Calculated properties

* non-crystalline Al₂O₃ with F, in reconstructed form, recoil ejection of Al from the surface, kick along the outward normal to Al, 3 Al-O and 1 Al-F bonds to the surface, 2.74 Å below the highest atom, 1.11 nm² cell at 0 K, one trajectory at 20.64 eV recoil: r2SCAN molecular dynamics (remark: a learned potential made the glass) spin moment inside the atomic spheres of the aluminum at 4.5 fs 0.00 μB, spin moment inside the atomic spheres of the aluminum at 9.26 fs 0.00 μB, spin moment inside the atomic spheres of the aluminum at 13.56 fs 0.17 μB, spin moment inside the atomic spheres of the aluminum at 19.34 fs 0.25 μB, spin moment inside the atomic spheres of the aluminum at 26.11 fs 0.07 μB, spin moment inside the atomic spheres of the aluminum at 32.48 fs 0.00 μB